Calculated properties

crystal & symmetry & case & theory & remark & result \\
\hline
orthorhombic Ti$_{5}$VAg$_{8}$ & No. 65 & - & PBEsol & not the ground state; doubtful: the cell and its end members may not have kept one structure & ΔE$_{mix}$ vs. I4/mmm Ti$_{3}$Ag$_{4}$ and I4/mmm V$_{3}$Ag$_{4}$ 35.19 meV atom⁻¹ \\
monoclinic Ag$_{4}$Cu$_{4}$PO$_{5}$ & No. 5 & close pair & PBEsol & - & near-Fermi-level density of states (DOS, window half-width ≈ 0.4 eV) 0.271 states/eV per atom; total spin moment per cell 0.099 μB; maximum spin magnetic moment on a single atom 0.353 μB \\